Calculated properties

r2SCAN+rVV10 predicts that Li2Ti3ZnBi3 (#193) has an E_form of -0.29 eV atom⁻¹. DFT-HSE06 predicts that SmSI-type hafnium nitride chloride has a computed electronic band gap of 3.20 eV. Experiment gives HfNCl (R-3m) a band gap of 3.5 eV (β, indirect, approximate). DFT-r2SCAN predicts that ThCu2Sb2 (#164) has a D_calc of 8.50 g/cm³, an energy above the convex hull of competing phases of 117 meV/atom, a cohesive energy of 4.23 eV atom⁻¹ and a DOS at the Fermi level of 0.09 per eV per atom. r2SCAN+rVV10, for the best-conducting or the mean polarisation predicts that BaCu4As2 (#166) (remark: above a zero of ε1 at 0.81 eV that is too damped to count) has a lowest plasmon energy for the most conductive or the average polarisation of 12.86 eV. DFT-r2SCAN predicts that Ra2IBrF2 (#11) has an E_form of -3.24 eV atom⁻¹. r2SCAN+U gives wolframite-type ferric vanadate (#13) a conduction-band effective mass of 3.98 m_e. DFT-r2SCAN predicts that Nb2GeB2 (#166) has a D_calc of 7.43 g/cm³, a cohesive energy of 6.38 eV atom⁻¹ and a DOS at the Fermi level of 0.441 per eV per atom. phonons alone in PBEsol, at 300 K gives Hf4N3 (R-3m) an electron mean free path λ (300 K) of 4.5 nm. r2SCAN+rVV10 predicts that sodium bismuth sulfide (#227) has an E_form of -0.89 eV atom⁻¹. DFT-r2SCAN gives PaH2 (#166) a K0 of 96 GPa. DFT-r2SCAN predicts that high-pressure δ-vanadium(V) oxide has a static k value of 92.7. Experimentally, V2O5 (Pmmn) has a static permittivity of 13.84. r2SCAN+rVV10 gives BaAg2Se2 (#164) a highest hole effective mass in any crystal direction of 1.04 m_e, a splitting between the top two valence bands at the VBM of 0.00 eV, a closest approach in energy of the next band to the lowest conduction band in the vicinity of the CBM of 1.40 eV, a smallest separation ΔE_min to the next band for near-edge hole states of 0.00 eV, a splitting between the spin-up and spin-down conduction band minima of 0.00 eV and an energy separation between the VBM and the opposite-spin valence band edge of 0.00 eV. r2SCAN+rVV10 gives KLiF2 (#61) a magnetic moment per atom of 0.00 μB/atom. DFT-r2SCAN gives WOsSi (Pnma) a TDDFT reflectance at 58.4 nm of 40.4 %, a TDDFT reflectance at 30.4 nm of 0.46 %, an attenuation length at a wavelength of 58.4 nm from time-dependent DFT of 6.4 nm and an attenuation length at a wavelength of 30.4 nm from time-dependent DFT of 19.3 nm. DFT-r2SCAN predicts that Na5Mg2AlF12 (R3) has a volume of 11.5 Å³ per atom. DFT-HSE06 predicts that LaCdAsO (P4/nmm) has a computed minimum direct band gap of 1.84 eV.